1. hydroxylated monoclinic HfO₂ (-111) facet with 2.3 terminal OH and 2.3 μ-OH groups per nm², F atom (bonded to C) of intact adsorbed CF2, adsorbate coverage of 0.76 per nm²: HSE06 ΔSCF on r2SCAN+rVV10 geometries (remark: not checked against measurements; at best metastable, as a reacted form is lower; a bond of the surface opens) core-level F 1s binding-energy shift (relative to F bonded to C in gaseous CF2) -4.23 eV
2. H–Si(100)(2×1) with one Si–H bond per dimer atom, F atom (in C5HCuF6O2; bonded to C; one of 6 alike) of the adsorbed product of the step Si-H* + Cu(hfac)2 → Si-Cu(hfac)* + Hhfac, adsorbate coverage of 0.85 per nm²: HSE06 ΔSCF on r2SCAN+rVV10 geometries (remark: not checked against measurements; the product may have lower forms) core-level F 1s binding-energy shift (relative to F bonded to H in gaseous HF) -1.58 eV
3. bare (-111) surface of monoclinic ZrO₂, F atom (bonded to 3 Zr of the surface) of reacted CF2 (split into CF (on O and Zr) and F (on Zr)), adsorbate coverage of 0.75 per nm²: PBEsol ΔSCF on r2SCAN+rVV10 geometries (remark: not checked against measurements; other products may be lower) core-level F 1s binding-energy shift (relative to F bonded to C in gaseous CF2) -6.51 eV